Task: estimate the DD-PBE0 result for orthorhombic silicon disulfide [Ibam] (under uniaxial strain of -2.25% in the [010] direction, other dimensions fixed).
Answer: computed band gap 4.40 eV

Q: What does r²SCAN give for tetragonal Hf3ZrSn2 [P-4m2]?
A: The volume is 22.5 Å³ per atom.

Q: What does GGA-PBEsol give for orthorhombic Hg3ZnSe2Te2 [Amm2]?
A: The volume is 29.9 Å³ per atom.

Q: What does GGA-PBEsol give for Ta2Nb2Co4SiGe3 [I-42m]?
A: The bulk modulus is 205 GPa.

Task: estimate the GGA-PBEsol result for FeSi-type ruthenium monosilicide ((111)-plane biaxial strain: -3%) (remark: without LO-TO splitting).
Answer: highest zone-center phonon frequency 478 cm⁻¹

Task: estimate the GGA-PBEsol result for cubic Fe2TaGe [Fm-3m].
Answer: net magnetic moment 0.25 μB per atom

Q: What does r²SCAN give for orthorhombic Cr5Pb [Cmmm] (remark: doubtful: it relaxed to a cell whose proportions differ from the given one's by over 8%; without LO-TO splitting)?
A: The highest zone-center phonon frequency is 260 cm⁻¹.

Q: What does SevenNet-0+D3(BJ) (machine-learned potential) give for monoclinic MgGeO3 (magnesium metagermanate) [P2_1/m]?
A: The bulk modulus is 58 GPa.
Experimentally, MgGeO3 (ilmenite, R-3) has a bulk modulus of 195 GPa (diamond-anvil powder XRD).

Task: estimate the revTPSS result for CsAg2RhCl6 [R-3].
Answer: computed band gap 1.70 eV

Q: What does HSE give for tetragonal CaGa6 [P4/mmm]?
A: The volume is 20.3 Å³ per atom.

Task: estimate the GGA-PBEsol result for Na2SrSiO4 [I-42m] (remark: without LO-TO splitting).
Answer: highest zone-center phonon frequency 848 cm⁻¹

Q: What does TPSS give for rhombohedral MoW2N3 [R32]?
A: The density of states within about 0.2 eV of the Fermi level is 0.515 states/eV per atom.